formula	space group	case	functional	remark	result
Cd<sub>2</sub>RhV	Fm-3m, cubic	-	DFT-PBE	doubtful	electronic DOS in a window of about ±0.2 eV centered on the Fermi energy 1.410 states/eV per atom; mean carrier speed at the Fermi energy 1.247 10⁵ m/s; elastic stiffness c11 125.2 GPa; elastic stiffness c12 128.2 GPa; elastic stiffness c44 99.29 GPa
ThCr2Si2-type LaCo2Si2	I4/mmm	-	DFT-PBE	-	electronic DOS in a window of about ±0.2 eV centered on the Fermi energy 0.771 states/eV per atom
Mo<sub>2</sub>N	R-3m, rhombohedral	-	DFT (LDA)	-	electronic DOS in a window of about ±0.2 eV centered on the Fermi energy 0.583 states/eV per atom; mean carrier speed at the Fermi energy 3.993 10⁵ m/s
HgPt<sub>3</sub>	Pm-3m, cubic	ε<sub>biax</sub> = +0.8% in the (111) plane	SCAN	-	electronic DOS in a window of about ±0.2 eV centered on the Fermi energy 0.958 states/eV per atom; mean carrier speed at the Fermi energy 4.030 10⁵ m/s; E<sub>strain</sub> 0.546 meV per atom; avg. in-plane stress (+ = tension) 0.971 GPa
CoAl4	I4/m	-	revPBE	-	electronic DOS in a window of about ±0.2 eV centered on the Fermi energy 0.459 states/eV per atom
WV3N4	P-3m1	-	DFT-PBE	-	electronic DOS in a window of about ±0.2 eV centered on the Fermi energy 0.323 states/eV per atom
CrTi<sub>2</sub>CN<sub>2</sub>	P-3m1, trigonal	-	DFT (LDA)	-	electronic DOS in a window of about ±0.2 eV centered on the Fermi energy 0.303 states/eV per atom; spin polarisation near the Fermi level -16.99 %; largest atomic spin magnetic moment 2.378 μ_B
Pb<sub>4</sub>GeSn<sub>3</sub>	Cm, monoclinic	-	WC	-	electronic DOS in a window of about ±0.2 eV centered on the Fermi energy 0.203 states/eV per atom